With vdW-DF2, we obtain for Ni substituting for Rh in BaRh3B2 (P6/mmm) (1 in 18) a density of states within about 0.4 eV of the Fermi level of 0.357 states/eV per atom.

Calculations on a neutral Cs monovacancy in VNaCs2I6 (P-3m1) (calculated in a cell of 30 atoms) with PBEsol+SOC yield a density of states within about 0.4 eV of the Fermi level of 0.520 states/eV per atom, a net spin moment of the cell of 5.125 μB, a largest spin moment on one atom of 1.773 μB and a largest orbital moment on one atom, in size of 0.136 μB.

With HSE06, we obtain for Br substituting for Po in Ra2CuPoO6 (Fm-3m) (1 in 4) a density of states within about 0.4 eV of the Fermi level of 0.116 states/eV per atom.

With r2SCAN, we obtain for a neutral Pd-on-Al antisite defect in AlZnPdBa (R3m) (calculated in a cell of 32 atoms) a density of states within about 0.4 eV of the Fermi level of 0.624 states/eV per atom.

Calculations on a neutral Mo-on-Ta antisite (site 3 of 3) in Ta5Mo3 (P4/mmm) (32-atom cell) with PBEsol yield a density of states within about 0.4 eV of the Fermi level of 0.852 states/eV per atom.

Calculations on a neutral O monovacancy (next to 2 Ta) in TaFePb2O6 (Amm2) (calculated in a cell of 30 atoms) with PBEsol (remark: not the ground state) yield a density of states within about 0.4 eV of the Fermi level of 0.279 states/eV per atom, a spin polarisation near the Fermi level of -72.03 %, a net spin moment of the cell of 10.95 μB and a largest spin moment on one atom of 3.395 μB.

Calculations on a Ru atom occupying a Ti lattice site in L12 Al3Ti (dopant: Ru, 25%) with HSE06 yield a density of states within about 0.4 eV of the Fermi level of 0.352 states/eV per atom.

With PBEsol, we obtain for a Cd atom occupying an Al lattice site in AlCr3Nb2 (R-3m) (1 out of 4) a density of states within about 0.4 eV of the Fermi level of 0.689 states/eV per atom.

Calculations on a Sn atom occupying a Bi lattice site in Bi2VHf6 (P31m) (1 out of 6) with rev-vdW-DF2 yield a density of states within about 0.4 eV of the Fermi level of 0.797 states/eV per atom.

With PBEsol, we obtain for Fe substituting for Rh (site 1 of 2) in MoRh2 (Pnma) (1 in 16) a density of states within about 0.4 eV of the Fermi level of 0.691 states/eV per atom.

Calculations on Li substituting for Mg in MgPtGa3 (I4mm) (11.1% Li) with HSEsol yield a density of states within about 0.4 eV of the Fermi level of 0.278 states/eV per atom.

Calculations on Al8Mo3 (C2/m) with WC yield a density of states within about 0.4 eV of the Fermi level of 0.202 states/eV per atom.